First-principles data

Task: estimate the DFT (LDA) result for substitutional Co on Al sites at the θ-CuAl2 (101)[010] symmetric tilt boundary (solute coverage 1.08 atoms/nm²) (remark: a lower structure of the clean boundary exists; the functionals differ on the solute's moment).
Answer: magnetic moment at the Co solute site 0.00 μ_B

Task: estimate the RPBE-D3//r2SCAN+rVV10 result for H2O2 on Si(100)-(2×1) with each dimer atom capped by a single H (coverage 0.85 per nm², reacted: split into O (on Si) and OH2 (unbound), 1 O-O and 1 O-H bonds opened and 1 O-H bond formed) (remark: not checked against measurements; other products may be lower).
Answer: reactive adsorption energy from the gas (negative if exothermic) -4.88 eV

Q: What does PBE0-D3(BJ) give for the gas-phase reaction Zr(MeCp)(OiPr)3 → Zr(MeCp)H(OiPr)2 + Me2CO (remark: not checked against measurements)?
A: The reaction enthalpy at 298 K is 206.5 kJ mol⁻¹ and the ΔS_rxn at 298 K and 1 bar is 179 J/(mol K).

Task: estimate the LAK ΔSCF on r2SCAN geometries result for an O atom (neighbours Ga at 1.83 Å (which has 4 O), Ga at 1.84 Å (4 O), Zn at 2.03 Å (4 O)) in amorphous InGaZnO4 with a low mass density of 4.75 g cm⁻³ (undefected host, quenched structure no. 2) (remark: not checked against measurements; a learned potential made the glass).
Answer: O 1s chemical shift in binding energy, referenced to the average of all O sites in the defect-free film 0.63 eV

Q: What does DFT-r2SCAN give for sodium in an interstitial position in sinoite (Si2N2O) (most stable configuration on the diffusion path) (remark: not checked against measurements)?
A: The trace of the relaxation volume tensor for q = +1, EF at the VBM is -0.2 Å3 and the defect relaxation volume in charge state +1 at EF = E_CBM is 10.5 Å3.

Task: estimate the r2SCAN ΔSCF on r2SCAN+rVV10 geometries result for a C atom (in C10H14IrO4; bonded to O and 2 C; C-O 1.28 Å, C-C 1.40 to 1.50 Å; one of 2 alike) of the adsorbed product of the step O-H* + Ir(acac)3 → O-Ir(acac)2* + Hacac on hydroxyl-covered (0001) face of alpha-Al2O3 bearing 15.3 bridged OH groups per square nanometre (adsorbed at an areal density of 0.73/nm²) (remark: not checked against measurements; the product may have lower forms).
Answer: initial-state part of the C 1s shift (relative to C bonded to O and 2 C in gaseous Ir(acac)3) 0.04 eV

Q: What does ωB97M-V without VV10//ωB97X-D3(BJ) give for gaseous SF2Br (name: bromodifluorosulfur)?
A: The dipole moment is 0.82 D.

Q: What does harmonic transition-state theory on optB88-vdW//rev-vdW-DF2 give for the reaction Rh(CH2CHCHCH)(Cp)* → Rh(Cp)* + CH2CHCHCH* on Rh(111) (remark: the same calculation in rev-vdW-DF2 missed its lab check on barriers)?
A: The 200 °C forward rate constant, log10(k/s⁻¹) is 11.1, the 300 °C forward rate constant, log10(k/s⁻¹) is 11.4, the 400 °C forward rate constant, log10(k/s⁻¹) is 11.6 and the log10 kb (s⁻¹ per site, unit coverages) at 300 °C is 10.9.